Crystal  Space group  Method  Computed least direct gap [eV]  Density [g/cm³]  Energy above competing phases [meV/atom]
barium cobalt oxide Ba3CoO5  I4/mcm, #140  HSE06  2.16  5.92  -2